Ag5H4F in R-3m, rhombohedral
functional: PET-MAD-S 1.6 (machine-learned potential)
elastic tensor component C11: 102.4 GPa
elastic tensor component C12: 83.46 GPa
elastic tensor component C13: 76.02 GPa
elastic tensor component C33: 143.4 GPa
elastic tensor component C44: 9.66 GPa

LaPdGaN in P4/nmm, tetragonal
functional: PET-OMAD-S (machine-learned potential)
elastic tensor component C11: 110.8 GPa
elastic tensor component C12: 128.6 GPa
elastic tensor component C13: 105.2 GPa
elastic tensor component C33: 229.7 GPa
elastic tensor component C44: 35.14 GPa

InZnGa6 in P4/mmm, tetragonal
functional: PET-OMat-S (machine-learned potential)
remark: doubtful: the cell is unstable against strain in DFT
elastic tensor component C11: 46.09 GPa
elastic tensor component C12: 42.50 GPa
elastic tensor component C13: 39.94 GPa
elastic tensor component C33: 36.70 GPa
elastic tensor component C44: -0.14 GPa

CaZrO3 in R-3c, rhombohedral
functional: rigid-ion Morse (force field)
elastic tensor component C11: 336.5 GPa
elastic tensor component C12: 156.0 GPa
elastic tensor component C13: 123.4 GPa
elastic tensor component C33: 234.7 GPa
elastic tensor component C44: -185.3 GPa

SbAlO2S in P4mm, tetragonal
functional: DFT (PBEsol)
remark: doubtful: the cell is unstable against strain in DFT
elastic tensor component C11: 225.0 GPa
elastic tensor component C12: 130.6 GPa
elastic tensor component C13: 68.30 GPa
elastic tensor component C33: 135.8 GPa
elastic tensor component C44: -13.77 GPa

YZnGa3 in I4mm
functional: PET-OMAD-S (machine-learned potential)
elastic tensor component C11: 82.16 GPa
elastic tensor component C12: 86.38 GPa
elastic tensor component C13: 52.51 GPa
elastic tensor component C33: 129.9 GPa
elastic tensor component C44: -9.35 GPa

CuFe2IO6 in R3
functional: DFT (PBEsol)
remark: doubtful: the cell is unstable against strain in DFT
elastic tensor component C11: 145.6 GPa
elastic tensor component C12: 145.4 GPa
elastic tensor component C13: 57.51 GPa
elastic tensor component C33: 115.6 GPa
elastic tensor component C44: -3.88 GPa

VNb in Fd-3m, cubic
functional: MACE-MPA-0 (machine-learned potential)
elastic tensor component C11: 238.4 GPa
elastic tensor component C12: 103.2 GPa
elastic tensor component C44: -15.77 GPa

ordered AlW0.5Mo0.5 in Fm-3m, cubic
functional: DFT (PBEsol)
remark: doubtful: the cell is unstable against strain in DFT
elastic tensor component C11: 112.0 GPa
elastic tensor component C12: 232.6 GPa
elastic tensor component C44: 125.6 GPa

bcc V, initialized in the R-3m phase
functional: PET-OMAD-S (machine-learned potential)
elastic tensor component C11: 213.0 GPa
elastic tensor component C12: 136.4 GPa
elastic tensor component C44: -6.26 GPa
structural energy difference ΔE relative to the bcc phase: -0.26 meV per atom
measured: C11 = 228 GPa (single crystal, 298 K, adiabatic), C12 = 120 GPa (single crystal, 298 K), C44 = 43.2 GPa (cubic, single crystal, 300 K)

KTl2AlF6 in Fm-3m, cubic
functional: SevenNet-l3i5 (machine-learned potential)
remark: doubtful: the cell is unstable against strain in DFT
elastic tensor component C11: 76.30 GPa
elastic tensor component C12: 23.17 GPa
elastic tensor component C44: -0.67 GPa

Mg4LaZn3 in P4/mmm, tetragonal
functional: DFT (PBEsol)
remark: doubtful: the cell is unstable against strain in DFT
elastic tensor component C11: 41.93 GPa
elastic tensor component C12: 64.08 GPa
elastic tensor component C13: 41.39 GPa
elastic tensor component C33: 64.91 GPa
elastic tensor component C44: 19.06 GPa

β-BaHfP2O8
functional: SOGGA11
elastic tensor component C11: 106.4 GPa
elastic tensor component C12: 99.78 GPa
elastic tensor component C13: 18.35 GPa
elastic tensor component C33: 46.34 GPa
elastic tensor component C44: -51.68 GPa

BaSe2O6 in R3
functional: rVV10
elastic tensor component C11: 23.81 GPa
elastic tensor component C12: 16.33 GPa
elastic tensor component C13: -1.40 GPa
elastic tensor component C33: 12.90 GPa
elastic tensor component C44: 0.40 GPa
ω_max(Γ) of the simulation cell: 818.8 cm^-1

TiMo2CN2 in I4mm, tetragonal
functional: PET-OMAD-S (machine-learned potential)
elastic tensor component C11: 462.9 GPa
elastic tensor component C12: 295.3 GPa
elastic tensor component C13: 206.8 GPa
elastic tensor component C33: 251.2 GPa
elastic tensor component C44: -195.6 GPa

La2RuLi3 in R-3m
functional: DFT (PBEsol)
remark: doubtful: the cell is unstable against strain in DFT
elastic tensor component C11: 60.83 GPa
elastic tensor component C12: 73.21 GPa
elastic tensor component C13: 22.71 GPa
elastic tensor component C33: 67.70 GPa
elastic tensor component C44: 22.10 GPa

KAgAl2S4 in I-42m
functional: DFT (PBEsol)
elastic tensor component C11: 61.11 GPa
elastic tensor component C12: 52.19 GPa
elastic tensor component C13: 43.65 GPa
elastic tensor component C33: 94.19 GPa
elastic tensor component C44: -0.60 GPa
ω_max(Γ) of the simulation cell: 464.8 cm^-1

VTl2F4 in I4/mmm, tetragonal
functional: HSE06 hybrid DFT
elastic tensor component C11: 99.23 GPa
elastic tensor component C12: 25.54 GPa
elastic tensor component C13: 23.64 GPa
elastic tensor component C33: 44.74 GPa
elastic tensor component C44: -2.49 GPa
largest on-site spin moment: 2.426 μ_B

AsGa2Al2N5 in R3m, rhombohedral
functional: SevenNet-l3i5 (machine-learned potential)
elastic tensor component C11: 280.3 GPa
elastic tensor component C12: 151.6 GPa
elastic tensor component C13: 83.75 GPa
elastic tensor component C33: 285.6 GPa
elastic tensor component C44: -20.71 GPa

PtSnO in P3m1, trigonal
functional: rVV10
remark: doubtful: the cell is unstable against strain in DFT
elastic tensor component C11: 120.0 GPa
elastic tensor component C12: 101.2 GPa
elastic tensor component C13: 46.16 GPa
elastic tensor component C33: 70.54 GPa
elastic tensor component C44: -25.36 GPa

TaAu2 in I4/mmm, tetragonal
functional: HSE06 hybrid DFT
remark: doubtful: the cell is unstable against strain in DFT
elastic tensor component C11: 178.5 GPa
elastic tensor component C12: 239.3 GPa
elastic tensor component C13: 197.0 GPa
elastic tensor component C33: 206.3 GPa
elastic tensor component C44: 93.85 GPa

TiV2Ru in F-43m
functional: SevenNet-0 (machine-learned potential)
elastic tensor component C11: 239.8 GPa
elastic tensor component C12: 158.5 GPa
elastic tensor component C44: -28.08 GPa

CaLi2As2 in P-3m1
functional: DFT (PBEsol)
remark: doubtful: the cell is unstable against strain in DFT
elastic tensor component C11: 22.30 GPa
elastic tensor component C12: 58.24 GPa
elastic tensor component C13: 27.41 GPa
elastic tensor component C33: 87.62 GPa
elastic tensor component C44: 35.96 GPa

SbGa3P3As in R3m, rhombohedral
functional: PET-OMat-S (machine-learned potential)
elastic tensor component C11: 99.74 GPa
elastic tensor component C12: 41.19 GPa
elastic tensor component C13: 21.51 GPa
elastic tensor component C33: 96.67 GPa
elastic tensor component C44: -43.71 GPa